{"formula": "single Cu adatom on monolayer h-BN under 3% of biaxial tension", "xc": "transition-state theory on rev-vdW-DF2 with r2SCAN+rVV10's prefactor", "remark": "the same calculation in r2SCAN+rVV10 missed its lab check on barriers; only a scale, as the barrier is under 3 kT", "site-to-site jump frequency per path along the easiest direction at 100 °C [s⁻¹]": 8.9e+10, "site-to-site jump frequency per path along the easiest direction at 250 °C [s⁻¹]": 2e+11, "site-to-site jump frequency per path along the easiest direction at 400 °C [s⁻¹]": 3.2e+11}
{"formula": "a single Co adatom on Ti(0001) under 3% of biaxial tension", "xc": "transition-state theory on RPBE with PBEsol's prefactor", "remark": "not checked against measurements; the adatom is metastable, as it's lower once it enters or rearranges the surface; functionals disagree on its spin", "site-to-site jump frequency per path along the easiest direction at 25 °C [s⁻¹]": 1.1e+09, "site-to-site jump frequency per path along the easiest direction at 100 °C [s⁻¹]": 5.3e+09, "site-to-site jump frequency per path along the easiest direction at 250 °C [s⁻¹]": 3.3e+10, "site-to-site jump frequency per path along the easiest direction at 400 °C [s⁻¹]": 9.2e+10}
{"formula": "Ag adatom on Ru(10-10)", "xc": "transition-state theory on r2SCAN+rVV10 with PBEsol's prefactor", "remark": "this method missed its lab check on barriers; the slab's magnetism may be an artefact", "site-to-site jump frequency per path along the easiest direction at 25 °C [s⁻¹]": 1.6e+10, "site-to-site jump frequency per path along the easiest direction at 100 °C [s⁻¹]": 4.7e+10, "site-to-site jump frequency per path along the easiest direction at 250 °C [s⁻¹]": 1.6e+11}
{"formula": "Al/TaC(100) (single adatom, bare surface)", "xc": "transition-state theory on rev-vdW-DF2 with r2SCAN+rVV10's prefactor", "remark": "the same calculation in r2SCAN+rVV10 missed its lab check on barriers", "site-to-site jump frequency per path along the easiest direction at 25 °C [s⁻¹]": 1.1e+06, "site-to-site jump frequency per path along the easiest direction at 100 °C [s⁻¹]": 2.1e+07, "site-to-site jump frequency per path along the easiest direction at 250 °C [s⁻¹]": 6.1e+08, "site-to-site jump frequency per path along the easiest direction at 400 °C [s⁻¹]": 4e+09}
{"formula": "isolated Na adatom on graphene", "xc": "transition-state theory on PBEsol with r2SCAN+rVV10's prefactor", "remark": "the same calculation in r2SCAN+rVV10 missed its lab check on barriers", "site-to-site jump frequency per path along the easiest direction at 25 °C [s⁻¹]": 1.5e+11, "site-to-site jump frequency per path along the easiest direction at 100 °C [s⁻¹]": 3.3e+11}
{"formula": "isolated Ir adatom on a 1T-SnS2 monolayer", "xc": "transition-state theory on PBEsol", "remark": "the same calculation in r2SCAN+rVV10 missed its lab check on barriers; the prefactor is assumed, and may be tenfold off", "site-to-site jump frequency per path along the easiest direction at 25 °C [s⁻¹]": 3e-26, "site-to-site jump frequency per path along the easiest direction at 100 °C [s⁻¹]": 1.9e-18, "site-to-site jump frequency per path along the easiest direction at 250 °C [s⁻¹]": 1.6e-09, "site-to-site jump frequency per path along the easiest direction at 400 °C [s⁻¹]": 0.00015}
{"formula": "Zn adatom on Pd(111)", "xc": "transition-state theory on PBEsol", "remark": "the same calculation in r2SCAN+rVV10 missed its lab check on barriers", "site-to-site jump frequency per path along the easiest direction at 25 °C [s⁻¹]": 1.5e+10, "site-to-site jump frequency per path along the easiest direction at 100 °C [s⁻¹]": 4e+10}
{"formula": "single In atom adsorbed on the pristine β-Si3N4(0001) surface", "xc": "transition-state theory on PBEsol", "remark": "the same calculation in r2SCAN+rVV10 missed its lab check on barriers; the adatom is metastable, as it's lower once it enters or rearranges the surface; the surface is metastable, as it has a lower form; the prefactor is assumed, and may be tenfold off", "site-to-site jump frequency per path along the easiest direction at 25 °C [s⁻¹]": 380000, "site-to-site jump frequency per path along the easiest direction at 100 °C [s⁻¹]": 1.3e+07, "site-to-site jump frequency per path along the easiest direction at 250 °C [s⁻¹]": 8.4e+08, "site-to-site jump frequency per path along the easiest direction at 400 °C [s⁻¹]": 8.9e+09}
{"formula": "Mn adatom on V(110)", "xc": "transition-state theory on r2SCAN+rVV10 with PBEsol's prefactor", "remark": "this method missed its lab check on barriers; functionals disagree on its spin; the slab's magnetism may be an artefact; only a scale, as the barrier is under 3 kT", "site-to-site jump frequency per path along the easiest direction at 400 °C [s⁻¹]": 1.6e+11}
{"formula": "Ag/GaAs(110) (single adatom, bare surface)", "xc": "transition-state theory on rev-vdW-DF2 with r2SCAN+rVV10's prefactor", "remark": "the same calculation in r2SCAN+rVV10 missed its lab check on barriers; the prefactor is assumed, and may be tenfold off; only a scale, as the barrier is under 3 kT", "site-to-site jump frequency per path along the easiest direction at 400 °C [s⁻¹]": 8.5e+10}
{"formula": "single adsorbed aluminum atom on (111)-oriented gold strained 1.5% in biaxial tension", "xc": "transition-state theory on PBEsol with r2SCAN+rVV10's prefactor", "remark": "not checked against measurements; the adatom is metastable, as it's lower once it enters or rearranges the surface; only a scale, as the barrier is under 3 kT", "site-to-site jump frequency per path along the easiest direction at 100 °C [s⁻¹]": 3.9e+11, "site-to-site jump frequency per path along the easiest direction at 250 °C [s⁻¹]": 8.1e+11, "site-to-site jump frequency per path along the easiest direction at 400 °C [s⁻¹]": 1.2e+12}
{"formula": "a single C adatom on Mo(211)", "xc": "transition-state theory on RPBE with r2SCAN+rVV10's prefactor", "remark": "the same calculation in r2SCAN+rVV10 missed its lab check on barriers", "site-to-site jump frequency per path along the easiest direction at 25 °C [s⁻¹]": 0.0069, "site-to-site jump frequency per path along the easiest direction at 100 °C [s⁻¹]": 7.4, "site-to-site jump frequency per path along the easiest direction at 250 °C [s⁻¹]": 21000, "site-to-site jump frequency per path along the easiest direction at 400 °C [s⁻¹]": 1.7e+06}